Calculated properties

Crystal	Space group	Theory	Result
TaZrN<sub>2</sub>	P-3m1	MACE-MPA-0 (machine-learned potential)	G<sub>VRH</sub> 121.4 GPa; Young's modulus (Voigt–Reuss–Hill average) 320.4 GPa; second-order elastic constant C<sub>11</sub> 476.4 GPa; second-order elastic constant C<sub>12</sub> 189.1 GPa; second-order elastic constant C<sub>13</sub> 208.8 GPa; second-order elastic constant C<sub>33</sub> 491.3 GPa
KLiO	I4/mmm	PBEsol	G<sub>VRH</sub> 9.85 GPa; Young's modulus (Voigt–Reuss–Hill average) 26.64 GPa; second-order elastic constant C<sub>11</sub> 44.46 GPa; second-order elastic constant C<sub>12</sub> 26.58 GPa; second-order elastic constant C<sub>13</sub> 17.79 GPa
Sc4Ir2InAl	Pmmm	PET-OMat-S (machine-learned potential)	G<sub>VRH</sub> 41.99 GPa; Young's modulus (Voigt–Reuss–Hill average) 110.4 GPa
Mg5S4Se	R3m	PET-OMat-S (machine-learned potential)	G<sub>VRH</sub> 17.80 GPa; Young's modulus (Voigt–Reuss–Hill average) 47.93 GPa; second-order elastic constant C<sub>11</sub> 78.05 GPa; second-order elastic constant C<sub>12</sub> 43.48 GPa; second-order elastic constant C<sub>13</sub> 35.33 GPa; second-order elastic constant C<sub>33</sub> 84.47 GPa
Sn<sub>3</sub>Hf<sub>2</sub>O<sub>10</sub>	Cmmm	MACE-MPA-0 (machine-learned potential)	G<sub>VRH</sub> 90.74 GPa; Young's modulus (Voigt–Reuss–Hill average) 233.6 GPa
NbLaO<sub>4</sub>	P2/c	MACE-MPA-0 (machine-learned potential)	G<sub>VRH</sub> 49.78 GPa; Young's modulus (Voigt–Reuss–Hill average) 132.0 GPa; Poisson's ratio ν<sub>H</sub> in the Hill approximation 0.326; polycrystalline longitudinal elastic wave velocity v<sub>l</sub> 5.774 km/s; speed of sound (shear waves, polycrystal) 2.932 km/s; Debye temperature Θ<sub>D</sub> from the average sound velocity 404.6 K
MgTe<sub>3</sub>	P-42<sub>1</sub>m	PET-OMat-S (machine-learned potential)	G<sub>VRH</sub> 8.58 GPa; Young's modulus (Voigt–Reuss–Hill average) 22.10 GPa; second-order elastic constant C<sub>11</sub> 53.54 GPa; second-order elastic constant C<sub>12</sub> 25.40 GPa; second-order elastic constant C<sub>13</sub> 6.29 GPa; second-order elastic constant C<sub>33</sub> 14.52 GPa
Al4PAs3	Pmm2	GFN1-xTB (tight binding)	G<sub>VRH</sub> 30.50 GPa; Young's modulus (Voigt–Reuss–Hill average) 79.71 GPa; Poisson's ratio ν<sub>H</sub> in the Hill approximation 0.307; empirically predicted hardness H<sub>V</sub> 4.606 GPa; polycrystalline longitudinal elastic wave velocity v<sub>l</sub> 5.586 km/s; speed of sound (shear waves, polycrystal) 2.950 km/s